Computed values

1. beta-cristobalite silicon dioxide [I-42d], +2.4% biaxial strain in the (100) plane: r²SCAN conduction-band effective mass 0.57 mₑ; vs observed: SiO2 (amorphous): electron mass 0.5 m_e (film, tunnelling effective mass, thermally grown thin oxide, Fowler-Nordheim tunnelling)
2. Ir<sub>2</sub>AuCu<sub>21</sub> [P2/m]: PET-OMat-S (machine-learned potential) average volume per atom 12.4 A^3/atom
3. TaCo<sub>6</sub>Cu [P4/mmm], +3% uniaxial strain along [001]: r²SCAN net magnetization 0.95 μ_B/atom
4. Zr3Pd4As4 [I-42m]: PBEsol E<sub>form</sub> -0.74 eV atom⁻¹
5. Y<sub>4</sub>AuAl<sub>3</sub> [Pmm2]: BEEF-vdW electronic DOS in a window of about ±0.2 eV centered on the Fermi energy 0.937 states/eV per atom
6. MgScAlTe4 [I-4], +1% uniaxial strain along [110]: PBEsol (remark: doubtful) m<sub>h</sub>* (harmonic average over directions) 0.960 mₑ
7. Ti<sub>4</sub>MoCo<sub>3</sub> [P4/mmm]: r²SCAN average volume per atom 13.6 A^3/atom
8. LaF<sub>2</sub>I [R-3m]: PET-OMAD-S+D3(BJ) (machine-learned potential) average volume per atom 20.6 A^3/atom
9. TaSn<sub>3</sub>SSe<sub>7</sub> [P3m1]: BEEF-vdW E<sub>form</sub> -0.41 eV atom⁻¹
10. gamma′-trinickel aluminide [Pm-3m], +2% biaxial strain in the (001) plane: PET-OMat-S (machine-learned potential) average volume per atom 11.4 A^3/atom
11. Sb<sub>2</sub>Al<sub>2</sub>NAs<sub>3</sub> [P-4m2]: LAK electronic DOS in a window of about ±0.2 eV centered on the Fermi energy 0.421 states/eV per atom
12. ordered Cs<sub>0.5</sub>Rb<sub>1.5</sub>Cd<sub>2</sub>OSe<sub>2</sub> [P1]: r²SCAN m<sub>h</sub>* (harmonic average over directions) 0.697 mₑ
13. ZrRuSi [P2<sub>1</sub>/m]: r2SCAN+SOC (remark: doubtful: it includes the strain energy of another functional's geometry) ΔE relative to P-62m 61.21 meV atom⁻¹
14. Hf4InGa [Cmmm], -1.2% uniaxial strain along [010]: r²SCAN lattice constant a 4.844 Å, unit-cell parameter b 10.58 Å, unit cell dimension c 4.846 Å, volumetric mass density 12.01 g/cm3, mean nearest-neighbor separation 2.971 Å, shortest In–neighbor distance in the first coordination shell 2.971 Å
15. TlPtBiO<sub>6</sub> [P312], +0.8% biaxial strain in the (10-10) plane: PBEsol computed VBM–CBM gap 0.00 eV
16. C<sub>29</sub>H<sub>23</sub>OP [Cc], at 0.5 GPa: rVV10 longest O–X distance (X = first-shell neighbor) 1.513 Å, (V − V<sub>0</sub>)/V<sub>0</sub> -3.593 %